Simulation summary

According to DFT (LDA), 2H-tungsten diselenide has a formation energy of -0.60 eV/atom. In the lab, it shows a formation enthalpy of -190.2 kJ/mol, or -0.6571 eV/atom (298.15 K, third-law evaluation of vapour pressures at 1173-1423 K, uncertainty 10 kJ/mol, Knudsen effusion). At the optB88-vdW level, rhombohedral ZrSi3Ge4 in No. 160 (remark: doubtful: it includes the strain energy of another functional's geometry) shows a formation energy of 0.15 eV/atom. At the DFT (LDA) level, monoclinic Cd3Al2GaSb3Te3 in No. 8 (remark: doubtful: it includes the strain energy of another functional's geometry) shows a formation energy of -0.22 eV/atom. According to DFT (LDA), tetragonal intermetallic Ti3Cu2Al in No. 123 has a formation energy of -0.21 eV/atom. According to WC, MgBeSn2P4 in I-4 (remark: doubtful: it includes the strain energy of another functional's geometry) has a formation energy of -0.26 eV/atom. According to rVV10, W2P3 in P63/mmc has a formation energy of -0.09 eV/atom. At the SevenNet-l3i5 (machine-learned potential) level, hexagonal intermetallic LiMg in No. 187 shows a formation energy of -0.02 eV/atom. According to DFT-PBEsol, tetragonal intermetallic CoRh3Sn8 in No. 89 has a formation energy of -0.37 eV/atom.